one Ga atom on suspended single-layer 1H-MoTe2 with two vertically aligned Te vacancies, one per face by r²SCAN+rVV10 (remark: not checked against measurements; a trap on the path costs more to leave; leaving the opening costs more) -> barrier to pass through the sheet from where it lands 0.30 eV
single Br atom on free-standing monolayer 1H-MoS2 with two S vacancies, one per face, as close together as possible by HSE06-D3(BJ) on r²SCAN+rVV10 geometries (remark: r2SCAN+rVV10 missed the one such barrier measured; bonds of the sheet break open; new bonds form within the sheet; the atom probably desorbs more easily than it passes; partly strain, at r2SCAN+rVV10's lattice constant) -> barrier to pass through the sheet from where it lands 3.49 eV
one S atom on free-standing graphene bearing a 21.8° tilt boundary built from pentagons and heptagons by r²SCAN+rVV10 (remark: r2SCAN+rVV10 missed the one such barrier measured; bonds of the sheet break open; a lower site may be missing; the atom probably desorbs more easily than it passes) -> barrier to pass through the sheet from where it lands 5.26 eV
one Sc atom on a free-standing octahedral (1T) PtSe2 monolayer missing one Se atom from the upper face and a nearest Se atom from the lower face by r²SCAN+rVV10 (remark: not checked against measurements; may not be converged; a trap on the path costs more to leave; leaving the opening costs more) -> barrier to pass through the sheet from where it lands 0.29 eV
one Cs atom on free-standing monolayer 1H-MoSe2 with O in place of one Se of the upper face by rev-vdW-DF2 on r²SCAN+rVV10 geometries (remark: not checked against measurements) -> barrier to pass through the sheet from where it lands (from above) 9.92 eV, barrier to pass through the sheet from where it lands (from below) 9.31 eV
Fe adatom on free-standing 1L 1H-WSe2 with one top-face Se atom exchanged for O by rev-vdW-DF2 on r²SCAN+rVV10 geometries (remark: not checked against measurements; assumes that the spin changes freely) -> barrier to pass through the sheet from where it lands (from above) 0.98 eV, barrier to pass through the sheet from where it lands (from below) 1.08 eV
one Ta atom on free-standing monolayer 1H-MoS2 with one S vacancy in the upper face, at 2% biaxial tension by RPBE on r²SCAN+rVV10 geometries (remark: not checked against measurements; from below, a trap on the path costs more to leave; leaving the opening costs more) -> barrier to pass through the sheet from where it lands (from above) 3.00 eV, barrier to pass through the sheet from where it lands (from below) 1.69 eV
one scandium atom on free-standing monolayer 1H-WSe2 with a vacancy of one tungsten and all its six selenium neighbours by r²SCAN+rVV10 (remark: not checked against measurements; the empty opening is metastable; leaving the opening costs more) -> barrier to pass through the sheet from where it lands 0.02 eV, barrier to pass through the sheet from its deepest site 0.20 eV
one Co adatom on defective free-standing monolayer 1T-PtSe2 (one Pt vacancy) by rev-vdW-DF2 on r²SCAN+rVV10 geometries (remark: not checked against measurements; the top is a crossing of two electronic states; a trap on the path costs more to leave; from below, a trap on the path costs more to leave; leaving the opening costs more; this method shows no barrier at that structure) -> barrier to pass through the sheet from where it lands (from above) -0.03 eV
single Nb adatom on free-standing graphene with a divacancy whose reconstruction gives three five-membered and three seven-membered rings by RPBE on r²SCAN+rVV10 geometries (remark: not checked against measurements) -> barrier to pass through the sheet from where it lands 3.30 eV
one Cd atom on a free-standing octahedral (1T) HfSe2 monolayer missing one Se atom from the upper face and a nearest Se atom from the lower face by HSE06+rVV10 on r²SCAN+rVV10 geometries (remark: not checked against measurements; the empty opening is metastable) -> barrier to pass through the sheet from where it lands 1.21 eV, barrier to pass through the sheet from its deepest site 1.29 eV
single In atom on unsupported pristine single-layer graphene at 6% equibiaxial tensile strain by HSE06+rVV10 on r²SCAN+rVV10 geometries (remark: not checked against measurements) -> barrier to pass through the sheet from where it lands 8.98 eV